Simulation summary

| Compound | Symmetry | Theory | Calculated band gap E_g [eV] |
|---|---|---|---|
| Br5CsMnSr | C2/c | r²SCAN+U+rVV10 | 4.28 |
| Cu3PdTi2 | C2/c | DFT (r2SCAN) | 0.00 |